{"formula": "tetragonal Rb2SnI2Br4", "sg": "I4/m", "xc": "r²SCAN+rVV10", "theoretical smallest direct gap [eV]": 1.29, "theoretical energy gap including spin-orbit interaction [eV]": 1.13}
{"formula": "triclinic CdSnGe2Cl8", "sg": "P-1", "xc": "r²SCAN+rVV10", "theoretical smallest direct gap [eV]": 3.01, "theoretical energy gap including spin-orbit interaction [eV]": 2.76}
{"formula": "PdN2O2", "sg": "R-3m", "xc": "r²SCAN+rVV10", "theoretical smallest direct gap [eV]": 2.16}
{"formula": "cubic Cs3Re4O4(PO4)3", "sg": "P-43m", "xc": "HSE06 hybrid DFT", "theoretical smallest direct gap [eV]": 1.54}
{"formula": "monoclinic nickel metavanadate", "sg": "C2/c", "xc": "HSE06 hybrid DFT", "theoretical smallest direct gap [eV]": 3.93}
{"formula": "KAgPuS3", "sg": "Cmcm", "xc": "HSE06 hybrid DFT", "theoretical smallest direct gap [eV]": 1.54}
{"formula": "monoclinic Ba2GaSiP", "sg": "P2_1/m", "xc": "HSE06 hybrid DFT", "theoretical smallest direct gap [eV]": 0.69, "theoretical energy gap including spin-orbit interaction [eV]": 0.39, "theoretical smallest direct gap including spin–orbit coupling (SOC) [eV]": 0.71}
{"formula": "triclinic potassium orthogermanate", "sg": "P-1", "xc": "r2SCAN meta-GGA", "theoretical smallest direct gap [eV]": 3.57}
{"formula": "tetragonal Cs2USBr5", "sg": "I4mm", "xc": "HSE06 hybrid DFT", "theoretical smallest direct gap [eV]": 2.88}
{"formula": "monoclinic C8H12N2O8Zn", "sg": "P2_1/c", "xc": "HSE06 hybrid DFT", "theoretical smallest direct gap [eV]": 3.10, "theoretical energy gap including spin-orbit interaction [eV]": 3.10}
{"formula": "orthorhombic Rb2MnGeS4", "sg": "Fddd", "xc": "r²SCAN+rVV10", "theoretical smallest direct gap [eV]": 2.19}
{"formula": "orthorhombic TlSrPS4", "sg": "Pnma", "xc": "HSE06 hybrid DFT", "theoretical smallest direct gap [eV]": 2.85, "theoretical energy gap including spin-orbit interaction [eV]": 2.73, "theoretical smallest direct gap including spin–orbit coupling (SOC) [eV]": 2.73}